First-principles data

Y3O (space group R-3c) by r²SCAN => n(Y 4d) per atom summed over filled states 1.9, EF-referenced center of mass of the occupied Y 4d partial DOS -1.57 eV, n(O 2p) per atom summed over filled states 4.9, EF-referenced center of mass of the occupied O 2p partial DOS -5.80 eV
Li4O4Ta (space group I4/m) by r²SCAN => n(Ta 5d) per atom summed over filled states 2.7, EF-referenced center of mass of the occupied Ta 5d partial DOS -3.98 eV, n(O 2p) per atom summed over filled states 5.2, EF-referenced center of mass of the occupied O 2p partial DOS -3.34 eV
AlY3 (space group Pmmn) by r²SCAN => n(Y 4d) per atom summed over filled states 2.1, EF-referenced center of mass of the occupied Y 4d partial DOS -1.16 eV, n(Al 3p) per atom summed over filled states 2.4, EF-referenced center of mass of the occupied Al 3p partial DOS -1.69 eV
AuBrCs4I2 (space group P2/m) by r2SCAN+rVV10 => n(Cs 5p) per atom summed over filled states 6.0, centroid of the occupied Cs 5p PDOS (E_VBM = 0) -7.30 eV, n(Au 5d) per atom summed over filled states 10, centroid of the occupied Au 5d PDOS (E_VBM = 0) -1.06 eV, n(I 5p) per atom summed over filled states 5.7, centroid of the occupied I 5p PDOS (E_VBM = 0) -0.79 eV
C16H10N4 (space group C2) by r2SCAN+rVV10 => n(C 2p) per atom summed over filled states 2.7, centroid of the occupied C 2p PDOS (E_VBM = 0) -4.78 eV, n(H 1s) per atom summed over filled states 0.7, centroid of the occupied H 1s PDOS (E_VBM = 0) -5.59 eV, n(N 2p) per atom summed over filled states 3.6, centroid of the occupied N 2p PDOS (E_VBM = 0) -3.45 eV
RhTa3Ti2 (space group C2/m) by r²SCAN => n(Ti 3d) per atom summed over filled states 2.8, EF-referenced center of mass of the occupied Ti 3d partial DOS -1.52 eV, n(Ta 5d) per atom summed over filled states 4.1, EF-referenced center of mass of the occupied Ta 5d partial DOS -1.90 eV, n(Rh 4d) per atom summed over filled states 8.2, EF-referenced center of mass of the occupied Rh 4d partial DOS -3.36 eV
GaLa4Mg (space group Pm) by r²SCAN => n(Ga 4p) per atom summed over filled states 2.0, EF-referenced center of mass of the occupied Ga 4p partial DOS -1.44 eV
LaPdAu2Zn2 (space group Cmmm) by r²SCAN => n(La 5d) per atom summed over filled states 2.3, EF-referenced center of mass of the occupied La 5d partial DOS -2.79 eV, n(La 4f) per atom summed over filled states 0.2, EF-referenced center of mass of the occupied La 4f partial DOS -2.50 eV, n(Pd 4d) per atom summed over filled states 9.5, EF-referenced center of mass of the occupied Pd 4d partial DOS -2.82 eV
C2GeInNb4 (space group P-6m2) by r²SCAN => n(Ge 4s) per atom summed over filled states 1.3, EF-referenced center of mass of the occupied Ge 4s partial DOS -9.06 eV, n(Ge 4p) per atom summed over filled states 2.8, EF-referenced center of mass of the occupied Ge 4p partial DOS -3.26 eV, n(C 2p) per atom summed over filled states 3.1, EF-referenced center of mass of the occupied C 2p partial DOS -4.71 eV
Br5Cs2Mn (space group P4/mmm) by r2SCAN+U+rVV10 => n(Cs 5p) per atom summed over filled states 6.0, centroid of the occupied Cs 5p PDOS (E_VBM = 0) -6.87 eV, n(Mn 3d) per atom summed over filled states 5.1, centroid of the occupied Mn 3d PDOS (E_VBM = 0) -3.72 eV, n(Br 4p) per atom summed over filled states 5.6, centroid of the occupied Br 4p PDOS (E_VBM = 0) -1.53 eV
RuW3 (space group Pm-3n) by r²SCAN => n(W 5d) per atom summed over filled states 4.9, EF-referenced center of mass of the occupied W 5d partial DOS -3.20 eV, n(Ru 4d) per atom summed over filled states 7.2, EF-referenced center of mass of the occupied Ru 4d partial DOS -3.39 eV
Cu2La3Pd7 (space group R-3m) by r²SCAN => n(La 5d) per atom summed over filled states 2.1, EF-referenced center of mass of the occupied La 5d partial DOS -2.88 eV, n(La 4f) per atom summed over filled states 0.2, EF-referenced center of mass of the occupied La 4f partial DOS -2.43 eV, n(Pd 4d) per atom summed over filled states 9.3, EF-referenced center of mass of the occupied Pd 4d partial DOS -3.17 eV